First-principles data

TiMo3Se8 (space group P-6m2), As substituting for Se (site 2 of 4), 1 in 24 by LDA -> DOS within ~0.4 eV of EF 0.287 states/eV per atom
Bi1 Cu2 La3 O8 (space group P4mm) by SCAN+rVV10 (remark: doubtful) -> DOS within ~0.4 eV of EF 0.170 states/eV per atom
(110) Ru3 Sc4 Si1 surface (space group P4/mmm), 6.9 Å film by r2SCAN -> mean NN distance 2.693 Å, distance between the top and bottom atomic planes of the slab 5.165 Å, minimum nearest-neighbour distance 2.618 Å
Ca1 Mg1 P2 Te6 (space group R3) by rev-vdW-DF2 -> enthalpy of formation -0.4 eV per atom
(11-20) Ni2 Pt1 Si3 surface (space group R3m), 5.6 Å film by HSE06 -> DOS within ~0.2 eV of EF 0.279 states/eV per atom
Sc2InAl3N6 (space group P-3m1), B substituting for Al (site 2 of 2), 1 in 12 by DD-PBE0 -> theoretical maximum bandgap in the neighbourhood of the Fermi energy 1.521 eV, theoretical E_gap (HOMO-LUMO) 1.521 eV
Ge1 La1 P1 Ru2 (space group I4mm), neutral v_Ru, 25-atom cell, from the pure elements by HSE06 (remark: doubtful: it includes the strain energy of another functional's geometry) -> defect formation energy 2.2 eV
Hf3Ti2C2N3 (space group R-3m), neutral Hf vacancy (next to 6 N), 40-atom cell, from the pure elements by r2SCAN -> defect formation energy 2.3 eV
MgO (space group Ibam), P substituting for O (site 2 of 3), 1 in 24 by r2SCAN (remark: doubtful: differences from other cells or methods may come from unequal k-meshes, smearings or other settings) -> max. atomic spin moment ms 0.430 Bohr magnetons
CrAs2 (space group Pnn2) by PBEsol+DMFT -> largest screened d-shell local moment in the paramagnetic phase 2.637 Bohr magnetons, highest instantaneous on-site magnetic moment of the d electrons 3.011 Bohr magnetons
In1 La1 Se3 Zn1 (space group P21/m) by HSE06 -> bulk modulus 20 GPa
Au1 In1 Sn1 (space group P63mc), Li_Au, 1 in 8 by r2SCAN -> substitution energy E_sub -0.1 eV
Au5 In2 (space group C2/c) by PBEsol -> minimum nearest-neighbour distance 2.851 Å
Ta3Mo5 (space group I4mm), (100) surface, 11.2 Å film by HSE06 -> E_vac − EF 4.6 eV
K1 Li2 Sb1, (010)-oriented film, about 14 Å thick (on the ordered crystal's own axes), with Ag for the outermost Li by PBEsol -> theoretical energy band gap 0.8 eV
Cu1 Mg2 Y2 (space group C2/c), neutral v_Mg, 30-atom cell by PBEsol -> DOS within ~0.4 eV of EF 0.898 states/eV per atom